RPA@PBEsol run on Co3RuAl4 intermetallic (space group Im-3m, No. 229) (remark: doubtful: it includes the strain energy of another functional's geometry) finished: ΔEf = -0.55 eV atom⁻¹
LDA run on copper thiochromite (space group Fd-3m, No. 227), relaxed from I41/amd (remark: doubtful: it includes the strain energy of another functional's geometry) finished: ΔEf = -0.70 eV atom⁻¹
SevenNet-0 (machine-learned potential) run on Y3Se2 (yttrium selenide) (space group R-3m, No. 166) finished: ΔEf = -1.38 eV atom⁻¹
MACE-MPA-0 (machine-learned potential) run on Cs2RuI6 (cesium ruthenium iodide) (space group Fm-3m, No. 225) finished: ΔEf = -0.92 eV atom⁻¹
LDA run on Ti3Ru intermetallic (space group Immm, No. 71) finished: ΔEf = -0.41 eV atom⁻¹
vdW-DF3-opt1 run on ordered PbS0.2Te0.8 (space group Imm2, No. 44) (remark: doubtful: it includes the strain energy of another functional's geometry) finished: ΔEf = -0.42 eV atom⁻¹
LAK run on Ca2Ir3As4 (calcium iridium arsenide) (space group P4mm, No. 99) (remark: doubtful: it includes the strain energy of another functional's geometry) finished: ΔEf = -0.66 eV atom⁻¹
r2SCAN run on AgCu7 intermetallic (space group Fm-3m, No. 225) finished: ΔEf = 0.07 eV atom⁻¹
PBEsol run on RuCo4Cu4 intermetallic (space group I4/mmm, No. 139) finished: ΔEf = 0.21 eV atom⁻¹
vdW-DF3-opt1 run on La6InGe2 (lanthanum indium germanide) (space group P-62m, No. 189) (remark: doubtful: it includes the strain energy of another functional's geometry) finished: ΔEf = -0.55 eV atom⁻¹
PET-OMAD-S (machine-learned potential) run on In3GaAs3Sb (space group P4/mmm) finished: ΔEf = 0.01 eV atom⁻¹
r2SCAN+rVV10 run on C14H24Pb2 (space group C2/m, No. 12) finished: ΔEf = 0.04 eV atom⁻¹
PBEsol run on Pt5Cu7 intermetallic (space group Cmmm, No. 65) finished: ΔEf = -0.08 eV atom⁻¹
PET-OMat-S (machine-learned potential) run on Pt5Cu intermetallic (space group P-6m2, No. 187) finished: ΔEf = -0.01 eV atom⁻¹
OFR2 run on Mo3Rh4Ir intermetallic (space group Cmm2, No. 35) finished: ΔEf = -0.14 eV atom⁻¹
PBEsol run on Li2InBiCl6 (lithium indium bismuth chloride) (space group R-3, No. 148) finished: ΔEf = -1.32 eV atom⁻¹
LAK run on TaPt2Cu intermetallic (space group P4/mmm, No. 123) (remark: doubtful: it includes the strain energy of another functional's geometry) finished: ΔEf = -0.51 eV atom⁻¹
PBEsol run on ordered In0.375Al0.625Sb0.875As0.125 (space group R3m, No. 160) finished: ΔEf = -0.10 eV atom⁻¹
r2SCAN run on Ga2SeTe2 (space group Imm2, No. 44) finished: ΔEf = -0.49 eV atom⁻¹
LDA run on SnHgSe2 (space group P4/mmm) (remark: doubtful: it includes the strain energy of another functional's geometry) finished: ΔEf = -0.28 eV atom⁻¹
PBEsol run on K2NaGeOF5 (space group I4mm, No. 107) finished: ΔEf = -2.57 eV atom⁻¹
LDA run on ordered Hf0.5Zr0.5Si2C3 (space group Cm, No. 8) (remark: doubtful: it includes the strain energy of another functional's geometry) finished: ΔEf = -0.06 eV atom⁻¹
rev-vdW-DF2 run on TaSn2PtS8 (tantalum tin platinum sulfide) (space group P2/m, No. 10) finished: ΔEf = -0.59 eV atom⁻¹
r2SCAN+D4 run on GaAlSe3 (gallium aluminum selenide) (space group Cmc21, No. 36) (remark: doubtful: it includes the strain energy of another functional's geometry) finished: ΔEf = -0.83 eV atom⁻¹
PBEsol run on FeMn2Te4 (space group C2/m) finished: ΔEf = -0.11 eV atom⁻¹
r2SCAN run on Ti2SiWC4 (space group P3m1) finished: ΔEf = -0.08 eV atom⁻¹
MACE-MPA-0 (machine-learned potential) run on BaLi2Al (space group Cmcm) finished: ΔEf = -0.05 eV atom⁻¹
OFR2 run on V4Mo3Ru intermetallic (space group P4/mmm, No. 123) finished: ΔEf = -0.20 eV atom⁻¹
r2SCAN run on CuAu-ordered InGaP2 (space group P-4m2) finished: ΔEf = -0.42 eV atom⁻¹
LAK run on BaZrPd2Sb2 (space group P-3m1) (remark: doubtful: it includes the strain energy of another functional's geometry) finished: ΔEf = -0.86 eV atom⁻¹
r2SCAN-L run on PbCd2Se3 (lead cadmium selenide) (space group C2/c, No. 15) (remark: doubtful: it includes the strain energy of another functional's geometry) finished: ΔEf = -0.63 eV atom⁻¹
LDA run on ordered Ba0.5Sr0.5ZrO3 (space group Pmma, No. 51), Pmma-type order, 67% pairs of dissimilar atoms (remark: doubtful: it includes the strain energy of another functional's geometry) finished: ΔEf = -3.66 eV atom⁻¹